Calculated properties

formula & symmetry & method & result & experimental value \\
\hline
Al$_{3}$CaPd & I4mm & DFT (r2SCAN) & enthalpy of formation -0.58 eV atom⁻¹ & - \\
Ba$_{2}$Pd & P6$_{3}$mc & r2SCAN+rVV10 & reflectivity (450 nm) 33 %; reflectivity (550 nm) 46 %; reflectivity (633 nm) 45 %; reflectivity (650 nm) 44 % & - \\
Cr4ZnAlC2 & P-6m2 & DFT (r2SCAN) & maximum sphere-projected spin moment 1.46 Bohr magnetons; stabilization energy of the best altermagnetic state over the best competing magnetic state -62 meV per magnetic atom & - \\
CeCsTe$_{2}$ & R$\bar{3}$m & r2SCAN+rVV10 & shortest Ce–Te bond length 3.22 Å; shortest Cs–Te bond length 3.81 Å & - \\
Ba2BiUS6 & C2/m & r2SCAN+rVV10 & volume per atom 27.9 Å^3/atom & - \\
GaNiPdPt & F$\bar{4}$3m & DFT (r2SCAN) & enthalpy of formation -0.41 eV atom⁻¹ & - \\
CoFe$_{2}$Ti & F$\bar{4}$3m & DFT (r2SCAN) & electron occupation of the 3d subshell per titanium atom 3.0; Ti 3d-band center vs. E$_{F}$ (occupied states) -2.35 eV; electron occupation of the 3d subshell per iron atom 6.8; Fe 3d-band center vs. E$_{F}$ (occupied states) -2.45 eV; electron occupation of the 3d subshell per cobalt atom 7.8; Co 3d-band center vs. E$_{F}$ (occupied states) -2.52 eV & - \\
C26H20B2Cl2N4O4 & P-1 & r2SCAN+rVV10 & pressure coefficient of the band gap dE_g/dP -73.9 meV/GPa; calculated ∂E$_{g}$/∂(ln V) 0.91 eV; calculated dE_g^dir/d ln V 0.93 eV; B 12.3 GPa & - \\
CuF$_{6}$Nb & R$\bar{3}$ & hybrid DFT (HSE06) & calculated direct band gap 1.96 eV; calculated E$_{g}$^SOC 1.92 eV & - \\
M-yttrium orthotantalate & C2/c & DFT (r2SCAN) & electron density-of-states effective mass 3.2 mₑ; N$_{C}$ (300 K) 1.4e+20 cm⁻³; CB1–CB2 separation 0.04 eV; valence-band hole effective mass 2.3 mₑ; hole density-of-states effective mass 2.8 mₑ; effective density of states for holes at T = 300 K 1.2e+20 cm⁻³ & - \\
Mo$_{8}$V$_{3}$ & C2/m & DFT (r2SCAN) & L* (CIELAB colour) 81; a* coordinate in CIELAB color space -2; b* coordinate in CIELAB colour space 1; metric chroma C*$_{ab}$ 2 & - \\
YCuAl & Pnma & DFT (r2SCAN) & Y 4d PDOS at E$_{F}$ (states/eV/Y atom) 0.95; Cu 3d PDOS at E$_{F}$ (states/eV/Cu atom) 0.13; Al 3p PDOS at E$_{F}$ (states/eV/Al atom) 0.57 & - \\
perovskite potassium trifluorozincate & Pm$\bar{3}$m & DFT (r2SCAN) & bulk modulus K 85 GPa & bulk modulus = 79.97 GPa (perovskite, 295 K, adiabatic, ultrasonic pulse) \\
CoFe$_{2}$ & P$\bar{3}$m1 & DFT (r2SCAN) & enthalpy of formation -0.16 eV atom⁻¹ & - \\
NiCuZn & C2/c & DFT (r2SCAN) & ħω_p 6.39 eV; r.m.s. Fermi speed 6.84 ×10⁵ m/s; product of resistivity and mean free path 8.49 ×10⁻¹⁶ Ω m²; lowest free-carrier plasma energy 5.43 eV; maximum plasma frequency 6.84 eV; ρλ product along the best axis 7.43 ×10⁻¹⁶ Ω m² & - \\
Mg2NiTa2O8 & C2/c & r2SCAN+U & bulk modulus K 160 GPa & - \\
AsBaFGa & P4/nmm & DFT (r2SCAN) & Ba 5d PDOS at E$_{F}$ (states/eV/Ba atom) 0.13; Ga 4s PDOS at E$_{F}$ (states/eV/Ga atom) 0.12; Ga 4p PDOS at E$_{F}$ (states/eV/Ga atom) 0.22; As 4s PDOS at E$_{F}$ (states/eV/As atom) 0.041; As 4p PDOS at E$_{F}$ (states/eV/As atom) 0.11; F 2p PDOS at E$_{F}$ (states/eV/F atom) 0.007 & - \\
Ca$_{3}$Mn$_{3}$N$_{5}$ & P$\bar{1}$ & DFT (r2SCAN) & bulk modulus K 103 GPa & - \\
Al$_{2}$Zn$_{15}$Zr$_{2}$ & R$\bar{3}$m & DFT (r2SCAN) & Zr 4d PDOS at E$_{F}$ (states/eV/Zr atom) 1.21; Zn 3d PDOS at E$_{F}$ (states/eV/Zn atom) 0.008; Al 3p PDOS at E$_{F}$ (states/eV/Al atom) 0.20 & - \\
LiCl·H2O & Cmcm & DFT (r2SCAN) & electron density-of-states effective mass 0.48 mₑ; N$_{C}$ (300 K) 8.3e+18 cm⁻³; CB1–CB2 separation 1.87 eV; valence-band hole effective mass 2.5 mₑ; hole density-of-states effective mass 6.3 mₑ; effective density of states for holes at T = 300 K 4e+20 cm⁻³ & - \\
YIn3Se6 & P21/m & r2SCAN+rVV10 & distance to the convex hull 26 meV atom⁻¹; E$_{coh}$ 3.88 eV atom⁻¹; volumetric mass density 6.11 g/cm^3 & - \\
NPtSc$_{3}$ & Pnma & DFT (r2SCAN) & N(E$_{F}$) with SOC 0.81 per eV per atom; E$_{coh}$ (SOC) 5.88 eV atom⁻¹ & - \\
Fe$_{2}$InO$_{6}$Sn & P1 & hybrid DFT (HSE06) & size of the largest magnetic moment inside any iron atomic sphere 4.00 Bohr magnetons & - \\
Mg5(BO3)3F & Pnma & r2SCAN shifted to the HSE06 gap & direct absorption edge (α = 1 μm⁻¹) 7.88 eV; calculated absorption onset energy minus bandgap 0.61 eV; direct absorption edge (α = 10 μm⁻¹) 8.92 eV; linear absorption coefficient (direct transitions, 589 nm) 0.00 per μm; ideal PCE at 0.5 μm absorber thickness (direct transitions only) 0.0 % & - \\